Crystal	Space group	measured	Functional	Calculated electronic band gap [eV]
Sr2Ta2O7	Cmcm	band gap 4.6 eV (powder)	r2SCANh	4.32
ilmenite LiNbO3	-	LiNbO3 (ferroelectric, R3c): optical gap 3.78 eV (direct, optical absorption)	hybrid DFT (HSE06)	5.61
LiLuOF2	Cmcm	-	hybrid DFT (HSE06)	6.54
Cs2MgBr4	Pnma	-	HSEsol	5.39